DFT results

CaClI (C2/m) (at 1 GPa) was studied in r²SCAN+rVV10, where its calculated band gap equals 4.52 eV.
Within r²SCAN+D3(BJ), KGaBr₃ (C2/m) is found to have a calculated band gap of 3.55 eV.
Within DFT-PBEsol, Sr2AuO4 (I4/mmm) is found to have a wavenumber of the lowest-lying optical phonon at the Brillouin zone centre (negative if imaginary) of 71.05 cm⁻¹.
GeSi₇C₂ (R3m) (-3% biaxial strain in the (0001) plane, other dimensions held) was studied in DFT-PBEsol, where its wavenumber of the lowest-lying optical phonon at the Brillouin zone centre (negative if imaginary) equals 59.14 cm⁻¹.
Within DFT-HSE06, Hf₂LiIn (P4/mmm) is found to have a density of states within about 0.2 eV of the Fermi energy of 0.369 states/eV per atom, an average vF of 3.678 10⁵ m/s, an isotropic shear modulus μ (Hill approximation) of 42.78 GPa, a VRH Young's modulus of 110.7 GPa, an elastic stiffness constant C11 of 119.9 GPa and an elastic stiffness constant C12 of 65.94 GPa.
Within DFT-r2SCAN, BaSrMgAs₂ (Cmc2₁) is found to have an a of 4.543 Å, a cell parameter along the b axis of 17.57 Å, a lattice parameter c of 7.666 Å, a crystallographic density Dx of 4.333 g cm⁻³, a nearest-neighbor distance averaged over all atoms of 2.899 Å and a d_min(Sr–first shell) of 3.069 Å.
KNa2YCl6 (R3) was studied in DFT-PBEsol, where its calculated band gap equals 5.34 eV.
YAlF₆ (Fm3̄m) was studied in DFT-r2SCAN, where its average volume per atom equals 15.7 Å^3/atom.
PtRhCu6 (P4/mmm) was studied in DFT-HSE06, where its density of states within about 0.2 eV of the Fermi energy equals 0.400 states/eV per atom.
Ba₂SrCa₇Mg₂ (I4mm) was studied in r²SCAN+SOC, where its formation energy per atom equals 0.00 eV/atom.
Within DFT-r2SCAN, PtNi2Pb (I-4m2) (on the lattice of PtNi2Ga) is found to have a density of states within about 0.2 eV of the Fermi energy of 0.445 states/eV per atom, an average vF of 5.651 10⁵ m/s and a largest atomic spin magnetic moment of 0.000 μ_B.
LiCd₂InS₄ (I4̄2m) was studied in SevenNet-0 (machine-learned potential) (remark: without LO-TO splitting), where its maximum zone-center phonon frequency (no LO-TO splitting) equals 290 cm⁻¹.